Simulation summary

formula, space group, functional, lattice constant a [Å], density [g/cm³], mean distance to the nearest neighbour [Å], mean distance from Ni to its 6 nearest neighbours [Å]
ScPdNi4, F-43m, r²SCAN, 6.713, 8.479, 2.503, 2.373